## YPt₂Cu₃ (Imm2)
r²SCAN results
bare intraband plasma frequency ħω_p: 3.70 eV
lowest principal unscreened plasma frequency: 3.06 eV
Q_LSP (−ε′/ε″) at 633 nm: 0.11
solar absorptance of an opaque sample: 40 %
visible transmittance T_vis at a film thickness of 10 nm: 22 %
width of the photon-energy range with hyperbolic dispersion: 0.00 eV

## RbSnSb (R3m)
r²SCAN+rVV10 results
avg. Bader vol. (Rb): 31.6 Å3
avg. Bader vol. (Sn): 39.2 Å3
avg. Bader vol. (Sb): 44.3 Å3

## Hf₃MnB₇ (Cmcm)
r²SCAN results
DOS at E_F with SOC: 0.20 per eV per atom
binding energy per atom relative to free atoms (SOC included): 6.75 eV/atom

## Y₄MgCu (F4̄3m)
r²SCAN results
Y 4d contribution to N(E_F) in states per eV per Y atom: 1.14
Cu 3d contribution to N(E_F) in states per eV per Cu atom: 0.075

## C24H16Cd2N18 (P-1)
r²SCAN+SOC results
r2SCAN gap with SOC: 1.90 eV

## Ni4AgZn5 (P4/mmm)
r²SCAN results
width of the photon-energy range with hyperbolic dispersion: 0.00 eV
average interband contribution to Im(ε) in the 800–2500 nm range: 23

## La₂PtS (R3̄m)
r²SCAN+rVV10 results
DOS at E_F with SOC: 0.42 per eV per atom
binding energy per atom relative to free atoms (SOC included): 5.97 eV/atom

## Mg₂NbRh₂ (Cmmm)
r²SCAN results
Im ε_inter at ħω = 0.5 eV: 34
Im ε_inter at ħω = 0.75 eV: 33
Im ε_inter at ħω = 1 eV: 35
Im ε_inter at ħω = 1.25 eV: 35
Im ε_inter at ħω = 1.5 eV: 32
Im ε_inter at ħω = 2 eV: 24